DFT results

Within GGA-PBEsol, Ti6PtGa (Pm-3) is found to have a Hill-averaged Poisson ratio of 0.317, a longitudinal wave velocity of the polycrystalline aggregate of 5.552 km s⁻¹, a v_t (polycrystal) of 2.876 km s⁻¹ and a θ_D from the mean sound velocity of 383.9 K.

Within r²SCAN, Pb2SiS4 (Ama2) is found to have an average electron effective mass of 0.94 m₀.

Within r2SCAN0, orthorhombic AlGaSbBi (I2₁2₁2₁) is found to have a V/N of 30 Å^3/atom.

CaNiMnGe2 (I-4m2) was studied in GGA-PBEsol, where its bulk modulus equals 83 GPa.

Within r2SCAN+rVV10, TiFePt2 (Fmmm) is found to have a V/N of 14 Å^3/atom.

Within r²SCAN, tetragonal V₃Mn₂Fe (P4/mmm) (remark: doubtful) is found to have a C13 of 43.32 GPa, a C33 of 228.5 GPa, a C44 of 93.30 GPa, a highest spin moment of any atom of 2.857 μ_B, a Hill-averaged Poisson ratio of 0.162 and a longitudinal wave velocity of the polycrystalline aggregate of 5.752 km s⁻¹.

WTiSiGe3 (Cm) was studied in rev-vdW-DF2 (remark: doubtful: it includes the strain energy of another functional's geometry), where its formation energy equals -0.2 eV per atom.

Within r²SCAN, trigonal Si₃C (P3m1) (at 9 GPa) (remark: doubtful: the cell's symmetry or starting geometry may have kept it from a lower structure) is found to have a dilatation ΔV/V of -12.10 %.

Within PET-MAD-S 1.6 (machine-learned potential), trigonal InScMo₂O₈ (P3̄m1) is found to have a VRH shear modulus G of 18.98 GPa, an E_VRH of 48.32 GPa, a C11 of 86.65 GPa, a C12 of 40.25 GPa, a C13 of 17.82 GPa and a C33 of 35.84 GPa.

hexagonal Hf₄AsSnN₂ (P6̄m2) (on the lattice of Hf4AuSnN2) was studied in r2SCAN+rVV10, where its D(E) averaged from about 0.2 eV below to about 0.2 eV above E_F equals 0.371 states/eV per atom.

Within GGA-PBEsol, orthorhombic LuWO₄ (Cmmm) (remark: doubtful: a missing or small moment may come from starting with too little spin, or none) is found to have a D(E) averaged from about 0.2 eV below to about 0.2 eV above E_F of 0.475 states/eV per atom.

Within GGA-PBEsol, trigonal CaSn₂S₃ (P3̄m1) is found to have a θ_D from the mean sound velocity of 320.0 K.

Within HSE, trigonal BaMg₂N₂ (P3̄m1) (at 12 GPa) is found to have a theoretical VBM–CBM gap of 1.8 eV.

tetragonal La₃RuZn₂ (P4/mmm) (-2.4% biaxial strain in the (001) plane) was studied in GGA-PBEsol, where its D(E) averaged from about 0.2 eV below to about 0.2 eV above E_F equals 0.974 states/eV per atom, its strain energy equals 3.968 meV/atom and its mean biaxial stress (tension positive) equals -1.201 GPa.

triclinic CsSeO₄ (P1̄) was studied in r²SCAN, where its θ_D from the mean sound velocity equals 177.8 K.

Within PET-OMat-S (machine-learned potential), orthorhombic Cs₂VI₃F (Immm) (remark: without LO-TO splitting) is found to have a top zone-centre optical mode of 266 cm-1.